Relaxed structures from a DFT study of Ti substituting for Ni at the coincidence interface of NiAl(110) with N-terminated wurtzite AlN(000-1)

They can include metastable forms and reference structures, such as a clean host or a free molecule. Learned potentials proposed many of the starting structures, and made any amorphous part.

A periodic cell (Al98N44Ni53Ti, net moment 1.4 μB), relaxed in r2SCAN with the first 38 atoms held:
196
Lattice="0 8.0993 0 -11.4542 0 0 0.2327 -0.3445 24.4566" pbc="T T T"
N -10.831 3.317 20.547
N -6.683 7.758 20.545
N -9.78 0.406 20.621
N -1.451 1.138 20.65
N -4.585 1.871 20.622
N -7.696 2.583 20.568
N -2.509 4.079 20.589
N -5.62 4.825 20.615
N -8.712 5.543 20.612
N -0.382 6.274 20.596
N -3.549 7.023 20.559
Al -2.155 5.847 21.09
Al -3.206 0.655 21.216
Al -6.334 1.389 21.159
Al -9.443 2.183 21.192
Al -1.115 2.923 21.241
Al -10.458 5.036 21.162
Al -5.301 6.611 21.161
Al -0.059 -0.08 21.291
Al -4.247 3.633 21.283
Al -7.349 4.309 21.256
Al -8.4 7.311 21.261
Ni -6.362 7.704 23.45
Ni -9.267 3.592 23.529
Ni -3.523 7.71 23.565
Al -10.706 1.596 23.739
Al -7.821 1.606 23.709
Al -4.938 1.633 23.685
Al -2.098 1.623 23.724
Ni -6.432 3.643 23.675
Ni -0.684 3.629 23.657
Ni -3.584 3.658 23.727
Al -7.819 5.661 23.746
Ni -9.199 7.661 23.707
Ni -0.631 7.693 23.741
Al -10.674 5.668 23.791
Al -4.978 5.652 23.759
Al -2.094 5.662 23.805
Al -10.905 3.967 1.212
Al -8.066 3.966 1.22
Al -2.334 3.98 1.243
Al -8.014 8.021 1.219
Al -5.205 8.034 1.177
Al -2.357 8.03 1.226
Ni -9.468 1.922 1.258
Ni -0.91 1.942 1.283
Ni -6.614 1.969 1.258
Ni -3.781 1.972 1.287
Al -5.208 3.98 1.261
Ni -9.451 5.997 1.322
Ni -6.627 5.983 1.329
Ni -3.793 6.009 1.296
Ni -0.888 6.003 1.296
Al -10.901 8.018 1.262
Ni -9.485 3.96 3.235
Ni -0.911 3.956 3.245
Ni -6.601 8.012 3.243
Ni -3.765 8.015 3.248
Al -10.928 1.937 3.253
Al -8.042 1.935 3.262
Al -5.179 1.938 3.271
Al -2.34 1.938 3.272
Ni -6.613 3.964 3.3
Ni -3.753 3.968 3.299
Al -10.924 5.986 3.3
Al -8.049 5.988 3.325
Al -5.183 5.99 3.319
Al -2.326 5.99 3.301
Ni -9.476 8.015 3.286
Ni -0.914 8.014 3.263
Ni -9.516 1.921 5.221
Ni -6.576 1.923 5.242
Al -10.964 3.955 5.249
Ni -3.733 1.937 5.295
Ni -0.928 1.915 5.262
Al -8.062 3.958 5.267
Al -5.17 3.955 5.322
Al -2.3 3.958 5.327
Ni -9.527 5.986 5.339
Ni -3.723 5.963 5.334
Ni -0.899 5.995 5.349
Al -10.936 8.002 5.28
Al -8.039 7.993 5.277
Al -5.156 7.997 5.293
Al -2.334 7.998 5.31
Ni -6.596 5.958 5.351
Al -8.046 1.922 7.163
Ni -9.559 3.905 7.16
Ni -6.571 -0.095 7.279
Al -10.97 1.932 7.261
Al -5.177 1.938 7.308
Ni -3.707 3.95 7.343
Ni -6.649 3.975 7.305
Al -8.064 5.995 7.321
Ni -9.532 7.984 7.271
Ni -0.873 7.99 7.323
Ni -3.717 -0.089 7.363
Al -2.314 1.92 7.364
Ni -0.886 3.938 7.398
Al -10.895 5.916 7.437
Al -5.169 5.987 7.366
Al -2.294 5.969 7.407
Ni -9.494 1.863 9.065
Al -8.339 3.919 9.139
Al -8.022 0.043 9.172
Ni -6.744 2.078 9.232
Al -5.184 3.976 9.24
Al -5.228 -0.083 9.309
Al -10.823 -0.127 9.379
Al -2.206 -0.116 9.354
Ni -3.802 1.922 9.399
Ni -0.805 1.878 9.389
Ni -10.8 3.898 9.383
Al -2.339 3.928 9.407
Ni -0.785 5.91 9.516
Ni -6.719 5.991 9.466
Ni -3.737 6.006 9.47
Ni -9.375 6.067 9.484
Ni -3.67 -0.032 11.168
Al -5.622 1.674 11.248
Al -10.366 2.166 11.197
Ni -0.69 0.008 11.292
Ni -0.909 3.623 11.258
Ni -4.117 3.827 11.317
Ti -6.952 4.182 11.295
Al -10.685 5.348 11.302
Al -8.153 6.769 11.314
Al -2.236 5.927 11.404
Al -5.16 6.22 11.377
Al -2.446 1.911 11.474
N -9.538 2.173 12.986
N -3.175 0.777 13.122
N -6.267 1.463 13.076
N -8.365 7.304 13.098
N -0.105 -0.03 13.194
N -1.185 2.924 13.185
N -7.381 4.364 13.201
N -10.499 5.181 13.19
N -4.231 3.671 13.298
N -2.171 5.89 13.288
N -5.287 6.583 13.25
Al -9.813 0.403 13.636
Al -7.757 2.571 13.654
Al -10.877 3.393 13.698
Al -3.532 7.106 13.75
Al -6.634 7.81 13.709
Al -1.411 1.147 13.799
Al -4.555 1.929 13.794
Al -2.509 4.13 13.789
Al -5.602 4.82 13.81
Al -8.751 5.563 13.773
Al -0.429 6.353 13.791
N -9.777 0.4 15.564
N -7.719 2.594 15.567
N -10.823 3.351 15.606
N -8.741 5.559 15.643
N -6.67 7.784 15.609
N -1.454 1.147 15.671
N -4.577 1.873 15.67
N -2.491 4.096 15.691
N -5.63 4.819 15.684
N -0.405 6.299 15.681
N -3.54 7.06 15.658
Al -0.06 -0.038 16.225
Al -6.332 1.43 16.21
Al -9.454 2.146 16.185
Al -1.116 2.908 16.232
Al -4.24 3.64 16.243
Al -7.375 4.353 16.211
Al -10.486 5.104 16.226
Al -2.159 5.858 16.235
Al -5.292 6.591 16.211
Al -8.413 7.326 16.202
Al -3.196 0.703 16.259
N -0.071 -0.016 18.124
N -3.2 0.726 18.145
N -6.331 1.45 18.1
N -9.45 2.169 18.081
N -1.121 2.916 18.119
N -4.254 3.657 18.131
N -7.374 4.38 18.106
N -10.48 5.121 18.118
N -2.16 5.873 18.135
N -5.299 6.604 18.105
N -8.424 7.336 18.096
Al -9.787 0.424 18.719
Al -1.449 1.166 18.739
Al -4.587 1.906 18.717
Al -7.712 2.626 18.68
Al -10.829 3.357 18.671
Al -2.506 4.101 18.697
Al -5.63 4.842 18.708
Al -8.733 5.577 18.706
Al -0.399 6.319 18.693
Al -3.551 7.06 18.674
Al -6.68 7.788 18.664

A slab (Al98N44Ni53Ti, net moment 6.8 μB), relaxed in r2SCAN with the first 38 atoms held:
196
Lattice="0 8.0993 0 -11.4542 0 0 0 0 35.66" pbc="T T F"
N -9.78 0.406 13.835
N -4.585 1.871 13.835
N -7.696 2.583 13.781
N -10.831 3.317 13.76
N -2.509 4.079 13.802
N -5.62 4.825 13.829
N -8.712 5.543 13.826
N -0.382 6.274 13.809
N -3.549 7.023 13.772
N -6.683 7.758 13.758
N -1.451 1.138 13.863
Al -2.155 5.847 14.304
Al -3.206 0.655 14.429
Al -6.334 1.389 14.372
Al -9.443 2.183 14.405
Al -10.458 5.036 14.375
Al -5.301 6.611 14.374
Al -1.115 2.923 14.454
Al -4.247 3.633 14.496
Al -7.349 4.309 14.469
Al -8.4 7.311 14.474
Al -0.059 8.02 14.504
Ni -9.267 3.592 16.743
Ni -6.362 7.704 16.664
Ni -3.523 7.71 16.779
Al -7.821 1.606 16.923
Al -4.938 1.633 16.898
Al -2.098 1.623 16.938
Ni -6.432 3.643 16.889
Ni -0.684 3.629 16.87
Ni -3.584 3.658 16.941
Ni -9.199 7.661 16.92
Al -10.706 1.596 16.952
Al -10.674 5.668 17.004
Al -7.819 5.661 16.959
Al -4.978 5.652 16.973
Al -2.094 5.662 17.019
Ni -0.631 7.693 16.954
N -6.326 1.444 6.546
N -4.243 3.665 6.541
N -10.492 5.133 6.515
N -0.078 8.073 6.5
N -3.202 0.723 6.624
N -9.449 2.194 6.629
N -1.124 2.918 6.631
N -7.367 4.394 6.619
N -2.156 5.873 6.639
N -5.283 6.605 6.552
N -8.406 7.347 6.626
Al -9.85 0.407 6.948
Al -1.403 1.105 6.947
Al -4.621 1.936 6.921
Al -5.57 4.859 6.919
Al -0.35 6.331 6.904
Al -6.606 7.796 6.928
Al -7.655 2.588 6.962
Al -10.818 3.434 6.965
Al -2.547 4.087 6.974
Al -8.801 5.559 6.952
Al -3.589 7.039 6.976
N -9.772 0.4 8.892
N -1.465 1.147 8.892
N -4.56 1.859 8.895
N -7.714 2.622 8.901
N -10.828 3.327 8.91
N -2.482 4.087 8.912
N -5.63 4.804 8.892
N -8.729 5.556 8.896
N -0.418 6.29 8.902
N -3.518 7.028 8.92
N -6.675 7.759 8.903
Al -3.197 0.696 9.441
Al -6.317 1.422 9.38
Al -9.447 2.153 9.433
Al -1.121 2.892 9.439
Al -4.247 3.627 9.395
Al -7.361 4.376 9.435
Al -10.489 5.109 9.389
Al -2.142 5.844 9.442
Al -5.292 6.57 9.38
Al -8.406 7.314 9.431
Al -0.08 8.052 9.394
N -6.322 1.446 11.326
N -9.449 2.172 11.346
N -4.25 3.654 11.337
N -10.48 5.123 11.338
N -5.29 6.594 11.326
N -8.425 7.332 11.349
N -0.082 8.081 11.344
N -3.198 0.718 11.365
N -1.13 2.911 11.353
N -7.366 4.388 11.355
N -2.156 5.861 11.37
Al -6.671 7.783 11.837
Al -9.792 0.419 11.903
Al -1.453 1.158 11.92
Al -4.584 1.901 11.886
Al -7.701 2.623 11.862
Al -10.831 3.36 11.855
Al -2.51 4.093 11.883
Al -5.62 4.839 11.889
Al -8.735 5.574 11.894
Al -0.396 6.315 11.871
Al -3.549 7.052 11.851
Ni -9.24 1.586 18.949
Ni -6.388 1.629 18.946
Al -10.671 3.628 18.894
Al -7.841 3.627 18.892
Al -4.98 3.64 18.932
Al -2.096 3.641 18.927
Al -10.668 7.684 18.939
Al -7.788 7.687 18.892
Al -4.977 7.698 18.855
Al -2.123 7.695 18.91
Ni -3.55 1.631 18.977
Ni -0.671 1.608 18.976
Ni -6.403 5.648 19.003
Ni -9.223 5.661 18.998
Ni -3.56 5.671 18.972
Ni -0.65 5.666 18.977
Ni -9.251 3.633 20.936
Ni -0.656 3.638 20.944
Ni -6.39 7.691 20.934
Ni -3.548 7.692 20.933
Al -10.68 1.61 20.964
Al -7.82 1.611 20.961
Al -4.969 1.614 20.967
Al -2.102 1.614 20.969
Ni -6.402 3.638 20.969
Ni -3.535 3.642 20.968
Al -10.679 5.662 20.986
Al -7.823 5.662 20.999
Al -4.966 5.667 20.986
Al -2.101 5.666 20.974
Ni -9.236 7.687 20.969
Ni -0.667 7.688 20.953
Ni -9.254 1.601 22.971
Ni -6.395 1.62 22.977
Ni -3.534 1.613 22.981
Ni -0.659 1.604 22.974
Al -10.683 3.637 22.999
Al -7.84 3.633 22.986
Al -4.962 3.637 22.984
Al -2.08 3.639 22.985
Ni -6.395 5.648 23.012
Ni -9.255 5.672 23.021
Ni -3.53 5.66 22.998
Ni -0.662 5.669 22.995
Al -10.679 7.686 22.993
Al -7.814 7.688 23.004
Al -4.973 7.686 22.985
Al -2.106 7.685 22.98
Al -10.679 1.618 25.005
Al -7.828 1.61 25.002
Al -4.974 1.615 25.005
Al -2.098 1.617 24.973
Ni -6.406 3.635 25.004
Ni -3.525 3.641 24.99
Al -10.688 5.663 25.034
Al -7.821 5.661 25.026
Al -4.974 5.664 25.022
Al -2.092 5.664 25.01
Ni -3.564 7.687 25.023
Ni -0.652 7.691 25.002
Ni -9.245 3.641 25.051
Ni -0.636 3.642 25.072
Ni -9.246 7.683 25.057
Ni -6.394 7.69 25.059
Ni -9.275 1.597 26.983
Ni -6.393 1.621 27.009
Ni -3.525 1.593 26.972
Ni -0.699 1.618 26.966
Al -4.936 3.645 26.981
Al -2.118 3.65 27.024
Ni -9.215 5.681 27.029
Ni -6.431 5.674 27.046
Ni -3.555 5.697 27.011
Ni -0.672 5.677 27.044
Al -2.108 7.691 26.976
Al -7.802 3.556 27.095
Al -10.659 7.688 27.106
Al -7.817 7.723 27.131
Al -5.028 7.697 27.133
Ti -10.629 3.649 27.205
Ni -6.189 3.719 28.916
Ni -3.507 3.658 28.944
Ni -3.462 7.702 28.919
Ni -0.78 7.691 28.916
Al -10.805 1.556 29.014
Al -4.916 1.636 29.031
Ni -0.755 3.652 28.977
Al -7.939 5.367 29.042
Al -4.926 5.705 29.108
Al -10.72 5.754 29.127
Al -2.128 1.634 29.154
Al -2.122 5.667 29.177
